First-principles data

FeRh2Co in I-4m2 | HSE06 | density of states within about 0.2 eV of the Fermi level: 0.378 states/eV per atom | spin polarisation near the Fermi level: -54.48 % | largest spin moment on one atom: 3.439 μB
La$_4$Mg$_5$Ca(1 1 0) slab in P4/mmm, film 11.1 angstroms in thickness | PBEsol (remark: doubtful) | density of states within about 0.2 eV of the Fermi level: 1.031 states/eV per atom
ZnAu$_8$Hf$_2$(0 0 1) slab in Immm, film 6.3 angstroms in thickness | HSE06 | density of states within about 0.2 eV of the Fermi level: 0.234 states/eV per atom
Ga$_3$Co(1 0 0) slab in P4$_2$/mnm, film 15.5 angstroms in thickness | MS2 | density of states within about 0.2 eV of the Fermi level: 0.460 states/eV per atom
Sn$_3$YLa$_4$(1 0 1) slab in I4/mcm, film 8.3 angstroms in thickness | HISS | density of states within about 0.2 eV of the Fermi level: 0.722 states/eV per atom
beta-Cr$_2$N(10$\bar{1}$0) slab in P$\bar{3}$1m, film 12.3 angstroms in thickness | PBEsol | density of states within about 0.2 eV of the Fermi level: 0.955 states/eV per atom
Zr2AsN in P4/mmm, (110) surface, 10.1 Å film | rev-vdW-DF2 | density of states within about 0.2 eV of the Fermi level: 0.476 states/eV per atom
Pt$_2$Ir(10$\bar{1}$0) slab in P$\bar{3}$m1, film 7.2 angstroms in thickness | LDA (remark: doubtful) | density of states within about 0.2 eV of the Fermi level: 1.480 states/eV per atom
Cu$_3$Ni$_7$(1 1 0) slab in C2/m, film 10.1 angstroms in thickness | HSE06 | density of states within about 0.2 eV of the Fermi level: 0.220 states/eV per atom | spin polarisation near the Fermi level: 4.80 % | largest spin moment on one atom: 0.980 μB
Ni$_4$ScMg$_3$(1 1 0) slab in P4/mmm, film 4.4 angstroms in thickness | GAM | density of states within about 0.2 eV of the Fermi level: 0.749 states/eV per atom
Ga$_4$Au$_2$Sr$_3$(0 1 0) slab in C2/m, film 6.7 angstroms in thickness | HSE06 | density of states within about 0.2 eV of the Fermi level: 0.463 states/eV per atom
ScZrN2 in P4/mmm, (110) surface, 11.3 Å film | HLE17 | density of states within about 0.2 eV of the Fermi level: 0.306 states/eV per atom
RuLa$_2$Ca(1 0 0) slab in C2/m, film 12.6 angstroms in thickness | PBEsol | density of states within about 0.2 eV of the Fermi level: 0.759 states/eV per atom
Sc$_5$As$_4$S(1 1 0) slab in I4/m, film 12.0 angstroms in thickness | r2SCAN | density of states within about 0.2 eV of the Fermi level: 0.217 states/eV per atom
Nb$_2$ZrHfN$_4$ in P3m1 | PBEsol | density of states within about 0.2 eV of the Fermi level: 0.319 states/eV per atom | shear modulus (Hill average): 167.4 GPa | Young's modulus (Hill average): 424.0 GPa | elastic constant C11: 542.5 GPa | elastic constant C12: 172.1 GPa | elastic constant C13: 180.3 GPa
Ga$_2$InN$_2$As in P3m1 | optB88-vdW | density of states within about 0.2 eV of the Fermi level: 0.086 states/eV per atom
RhSrAs in P6$_3$/mmc | LDA | density of states within about 0.2 eV of the Fermi level: 0.871 states/eV per atom
Zn$_5$Ni$_2$La(0 1 0) slab in Immm, film 3.6 angstroms in thickness | BLYP | density of states within about 0.2 eV of the Fermi level: 0.356 states/eV per atom
Mg2ScZn in I4/mmm, (100) surface, 11.3 Å film | r²SCAN+D3(BJ) (remark: doubtful) | density of states within about 0.2 eV of the Fermi level: 0.717 states/eV per atom
CuAl5 in P4/mmm, (101) surface, 8.2 Å film | HISS | density of states within about 0.2 eV of the Fermi level: 0.344 states/eV per atom
AlZnAuSc(1 1 0) slab in F$\bar{4}$3m, film 4.5 angstroms in thickness | HSE06 | density of states within about 0.2 eV of the Fermi level: 0.675 states/eV per atom
InPtNd in P$\bar{6}$2m | HSEsol | density of states within about 0.2 eV of the Fermi level: 0.524 states/eV per atom | spin polarisation near the Fermi level: -12.94 % | largest spin moment on one atom: 3.101 μB
GaInAu$_3$Sb, film, in (100) orientation,, approximately 8 Å thick, indexed in the ordered unit cell, with Al on the outermost In sites | r2SCAN | density of states within about 0.2 eV of the Fermi level: 0.343 states/eV per atom
La3Pd in Pnma, (100) surface, 3.6 Å film | r2SCAN | density of states within about 0.2 eV of the Fermi level: 2.103 states/eV per atom